DFT results

With PBEsol on HSE06 geometries, we obtain for a regular Si-Si bond with added Cl (charge +1; 1.5 Å into the Si from the interface; nearest its centre are Si at 0.9 Å, Cl at 2.0 Å and Si at 2.0 Å) in a stack of SiO2 on Si(001) (model 2) (remark: atoms' shifts narrowly missed their lab check; one small model of the interface; the named bond stays whole, and another breaks) a defect-induced Si 2p BE shift in the initial-state approximation (one atom, 0.9 Å from the defect center) of 0.89 eV, a defect-induced Si 2p BE shift in the initial-state approximation (one atom, 2.0 Å from the defect center) of 0.49 eV, a defect-induced O 1s BE shift in the initial-state approximation (one atom, 2.1 Å from the defect center) of 0.73 eV, an initial-state contribution to the defect-induced Si 2p binding-energy shift ΔE_B of an individual atom 3.1 Å from the defect center (algebraically 3rd highest of 3 distinct shifts at that distance) of 0.33 eV, a defect-induced Si 2p core-level binding energy shift (initial-state approximation, single atom at 3.1 Å from the defect centre, 2nd highest in value of 3 groups there) of 0.50 eV and a defect-induced chemical shift of the silicon 2p binding energy (initial state, one atom, highest value among 3 environments at 3.1 Å from the defect centre) of 1.36 eV.